HSEsol gives AsBe2Na2P (space group P-6m2) a formation enthalpy of -0.50 eV per atom. r²SCAN+rVV10 gives AgCoF6K2 (space group P21/c) a formation enthalpy of -2.42 eV per atom. r2SCAN meta-GGA gives Zr3Co4Sn (space group I41/amd) a formation enthalpy of -0.33 eV per atom. r²SCAN+rVV10 predicts that CsPt3Bi3 (space group P-3m1) has a formation enthalpy of -0.04 eV per atom. DFT (PBE) predicts that AsLiY (space group P4/nmm) has a formation enthalpy of -1.04 eV per atom. r2SCAN meta-GGA gives K2NiO3 (space group Cmcm) a formation enthalpy of -1.23 eV per atom. r²SCAN+rVV10 predicts that AsCl4Hg4 (space group C2/m) has a formation enthalpy of -0.62 eV per atom. r²SCAN+rVV10 predicts that Cl3PbRb (space group Pnma) has a formation enthalpy of -1.80 eV per atom. r²SCAN+rVV10 gives B2Ba2H4O7 (space group C2) a formation enthalpy of -2.18 eV per atom. r2SCAN meta-GGA gives NpCu2Si2 (space group I4/mmm) a formation enthalpy of -0.51 eV per atom. r2SCAN meta-GGA gives Cl6Lu2Rb (space group Fm-3m) a formation enthalpy of -2.29 eV per atom. DFT (PBE) predicts that Mn2RbS2 (space group I4/mmm) has a formation enthalpy of -0.76 eV per atom. r²SCAN+D4 gives AsF5 (space group P63/mmc) a formation enthalpy of -2.23 eV per atom. r2SCAN meta-GGA predicts that Lu6O11Sr2 (space group P1) has a formation enthalpy of -3.65 eV per atom. HSEsol predicts that AlCuSe4Sn (space group I-4) has a formation enthalpy of -0.63 eV per atom. DFT (PBE) predicts that AlH2N3Si2 (space group Cmc21) has a formation enthalpy of -0.72 eV per atom. r²SCAN+rVV10 predicts that HgS2SeTl4 (space group C2/m) has a formation enthalpy of -0.34 eV per atom. r²SCAN+rVV10 predicts that CsAuCl3 (space group P4/mbm) (no spin) has a formation enthalpy of -1.24 eV per atom. r²SCAN+D4 predicts that PH5Cl4 (space group C2/m) has a formation enthalpy of -0.49 eV per atom. r2SCAN meta-GGA predicts that Au5In6Na (space group P6/mmm) has a formation enthalpy of -0.20 eV per atom. r2SCAN meta-GGA gives Al2Te4Zn (space group C2221) a formation enthalpy of -0.53 eV per atom. r2SCAN meta-GGA gives TiBe3 (space group R-3m) a formation enthalpy of -0.24 eV per atom. r2SCAN meta-GGA gives O3Rh2 (space group Fddd) a formation enthalpy of -0.73 eV per atom. When O3Rh2 (phase not stated) is measured, the formation enthalpy is -91.5 kcal/mol (298 K). DFT (PBE) gives LiO4RbW (space group I-4) a formation enthalpy of -2.28 eV per atom. r²SCAN+rVV10 gives Cl7Cr3S (space group P3m1) a formation enthalpy of -1.50 eV per atom. r²SCANh gives O6Pb2SnZr (space group R3) a formation enthalpy of -2.15 eV per atom. r²SCAN+D4 gives Br6CuNb (space group R-3) a formation enthalpy of -0.81 eV per atom. r2SCAN meta-GGA gives S2SeTm2 (space group C2) a formation enthalpy of -2.30 eV per atom. r2SCAN meta-GGA gives Ce10Co2Si5 (space group I422) a formation enthalpy of -0.47 eV per atom. r²SCAN+U gives Co2TcO4 (space group Imm2) a formation enthalpy of -1.49 eV per atom. r2SCAN meta-GGA gives Ga2S4Zn (space group P-42m) a formation enthalpy of -0.88 eV per atom. r2SCAN meta-GGA gives Al3GaTe6 (space group P1) a formation enthalpy of -0.51 eV per atom.